{"formula": "α-cristobalite SiO2(101) with 4.9 single silanols per nm²", "case": "band of the O-C stretch of CH3 bonded to O (one mode per cell) at the reacting site after the step O-HfCl3* + MeOH → O-HfCl2(OMe)* + HCl (earlier: HfCl4 binds at O-H and loses Cl as HCl), 1.6 nm² cell", "xc": "r2SCAN+rVV10", "remark": "not checked against measurements; the product may have lower forms", "IIR per cell (E ⊥ surface) [km/mol]": 50}
{"formula": "monoclinic hafnium(IV) oxide", "case": "aluminum at the hafnium position next to aluminum at the hafnium position, ground-state structure at each charge state q", "xc": "DD-r2SCAN", "remark": "its two charges lie on unlike sites or axes; not checked against measurements", "(0/-2) transition level above the valence band [eV]": 2.14, "d(ET − EV)/dp, 0/-2 level [meV/GPa]": 16, "shift per unit pressure of the (0/-2) trap depth measured from the conduction band edge, EC − ET [meV/GPa]": -8}